First-principles data

La₃LiGeS₇ in P6₃ | r2SCAN+rVV10 | theoretical band gap: 2.28 eV [lab value: band gap = 3.02 eV (hexagonal)]
Cu₃AsO₄ in Cm, spin polarisation off | HSE06+D3 | theoretical band gap: 0.97 eV
lithium tantalum niobium oxide (Li₂TaNbO₄) in Pmma | HSE06 with spin-orbit coupling | theoretical band gap: 2.40 eV
sodium barium bismuth telluride (NaBa₂BiTe) in P4/nmm | HSE06 | theoretical band gap: 0.67 eV
TlSbS₂ in R3̄ | r2SCAN | theoretical band gap: 1.42 eV [lab value: TlSbS2 (P-1): band gap = 1.42 eV (thermal gap, conductivity vs temperature)]
calcium ytterbium sulfide (Ca₃YbS₄) in Pmmm | HSE06 | theoretical band gap: 1.38 eV
Ca12Gd5AlTa6O36 in P-1 | HSE06 | theoretical band gap: 5.43 eV
Be5TiN4 in Pnnm | HSE06 | theoretical band gap: 1.64 eV
Ba₄Al₆O₁₄ in Cmc2₁ | DD-r2SCANH with spin-orbit coupling | theoretical band gap: 6.49 eV
rubidium cadmium oxide (Rb₂CdO₂) in Pbcn | HSE06 | theoretical band gap: 2.76 eV
LaAsS in Pnma | r2SCANh | theoretical band gap: 0.87 eV
HoAsO4 in I41/amd | HSE06 (remark: 4f levels left out) | theoretical band gap: 6.13 eV
TiSO₇Se in P3̄ | HSE06 | theoretical band gap: 3.99 eV
copper magnesium nickel oxide (Cu₄Mg₄NiO₉) in Cm | HSE06 | theoretical band gap: 3.32 eV
platinum aluminum silicide (PtAlSi) in P4/nmm | r2SCAN | theoretical band gap: 0.00 eV
Ir₄Pt₂PbLiNaB₇N₇Te₁₂ in P3 | HSE06 | theoretical band gap: 0.35 eV
tantalum copper phosphide (TaCu₇P₄) in P4̄3m | HSE06 | theoretical band gap: 0.72 eV
CrAg₂S₂F in P3̄m1 | r2SCAN | theoretical band gap: 0.95 eV
TlSmS2 in R-3m | r2SCAN+rVV10 (remark: 4f levels left out) | theoretical band gap: 1.77 eV
strontium hafnium oxide (Sr₆HfO₈) in Fm3̄m | HSE06 | theoretical band gap: 5.12 eV
barium niobium fluoride (BaNbF₆) in R3̄ | HSE06 | theoretical band gap: 2.23 eV
MgIn2Se2S2 in Imma | DD-r2SCANH with spin-orbit coupling | theoretical band gap: 1.43 eV
RbLaZnTe3 in Cmcm | HSE06 | theoretical band gap: 2.29 eV
barium silver aluminum silicide (BaAgAl₄Si₂) in R3̄m | r2SCAN | theoretical band gap: 0.00 eV
strontium gallium telluride (Sr₃GaTe₄) in R3̄m | HSE06 | theoretical band gap: 1.75 eV
GaOCl in Pca21 | HSE06+D3 | theoretical band gap: 4.37 eV
B₉C₂N₉ in Pm | HSE06 | theoretical band gap: 4.17 eV
As₁₂SeS₈ in P1̄ | HSE06 | theoretical band gap: 2.73 eV
KCu3Se2 in P-3m1 | DD-r2SCANH with spin-orbit coupling | theoretical band gap: 2.43 eV
thallium thorium telluride (Tl₂ThTe₃) in C2/m | r2SCAN+rVV10 | theoretical band gap: 1.58 eV
dysprosium tin oxide (Dy₄Sn₃O₁₂) in P1̄ | r2SCAN (remark: 4f levels left out) | theoretical band gap: 3.37 eV
Sb₂O₅ in C2/c | HSE06 | theoretical band gap: 2.33 eV [lab value: Sb2O5 (phase not stated): band gap = 3.0 eV (anodic passive film on the metal)]